* K4W2OCl10 (I4/mmm): r2SCAN+U+rVV10 G-modulus 10.8 GPa, tensile modulus 27.5 GPa, Poisson's coefficient ν 0.27, calculated density 3.40 g/cc, bulk modulus (K) 19.8 GPa, universal elastic anisotropy index 0.35
* Sc3Pd3Ge2Si (P-62m): DFT (r2SCAN) G-modulus 66.6 GPa, tensile modulus 172 GPa, Poisson's coefficient ν 0.29, calculated density 6.90 g/cc, bulk modulus (K) 135 GPa, universal elastic anisotropy index 0.21
* trinickel carbide (P6322): DFT (r2SCAN) G-modulus 80.2 GPa, tensile modulus 216 GPa, Poisson's coefficient ν 0.35, calculated density 8.17 g/cc, bulk modulus (K) 232 GPa, universal elastic anisotropy index 0.19 [measured: Ni3C (R-3c): density = 7.8 g/cm³]
* Au3In2Ga (Cmcm): DFT (r2SCAN) G-modulus 18.2 GPa, tensile modulus 51.1 GPa, Poisson's coefficient ν 0.40, calculated density 11.8 g/cc, bulk modulus (K) 86.7 GPa, universal elastic anisotropy index 5.4
* ScFeGa (Imma): DFT (r2SCAN) G-modulus 63.7 GPa, tensile modulus 159 GPa, Poisson's coefficient ν 0.25, calculated density 5.98 g/cc, bulk modulus (K) 104 GPa, universal elastic anisotropy index 0.18
* FeNi5Cu2 (I4/mmm): DFT (r2SCAN) G-modulus 88.8 GPa, tensile modulus 232 GPa, Poisson's coefficient ν 0.31, calculated density 9.08 g/cc, bulk modulus (K) 199 GPa, universal elastic anisotropy index 1.2
* YMn4Si2 (Cmmm): DFT (r2SCAN) G-modulus 80.2 GPa, tensile modulus 188 GPa, Poisson's coefficient ν 0.17, calculated density 5.56 g/cc, bulk modulus (K) 96.1 GPa, universal elastic anisotropy index 0.47
* ScPdIn5 (P4/mmm): DFT (r2SCAN) G-modulus 25.6 GPa, tensile modulus 68.9 GPa, Poisson's coefficient ν 0.34, calculated density 7.72 g/cc, bulk modulus (K) 73.4 GPa, universal elastic anisotropy index 0.33
* La4N3F (Cmmm): DFT (r2SCAN) G-modulus 60.7 GPa, tensile modulus 155 GPa, Poisson's coefficient ν 0.28, calculated density 7.00 g/cc, bulk modulus (K) 117 GPa, universal elastic anisotropy index 0.22
* La2Nb2O5Se2 (I4/mmm): DFT (r2SCAN) G-modulus 51.4 GPa, tensile modulus 133 GPa, Poisson's coefficient ν 0.30, calculated density 5.89 g/cc, bulk modulus (K) 104 GPa, universal elastic anisotropy index 1.1
* CaZn6Si2 (P4/mmm): DFT (r2SCAN) G-modulus 27.6 GPa, tensile modulus 74.4 GPa, Poisson's coefficient ν 0.35, calculated density 5.55 g/cc, bulk modulus (K) 81.1 GPa, universal elastic anisotropy index 2.2
* Ag3In8Ga (Pm-3m): DFT (r2SCAN) G-modulus 14.7 GPa, tensile modulus 40.3 GPa, Poisson's coefficient ν 0.37, calculated density 7.47 g/cc, bulk modulus (K) 52.6 GPa, universal elastic anisotropy index 0.13